Q: What does LDA give for the YNi$_{2}$Zn (001) surface (No. 51) (13.0 Å film) (remark: doubtful: it includes the strain energy of another functional's geometry)?
A: The surface energy is 1.13 J/m².

Task: estimate the PBEsol result for the Ba$_{2}$NF (10$\bar{1}$0) surface (No. 166) (5.7 Å film).
Answer: surface energy 0.56 J/m²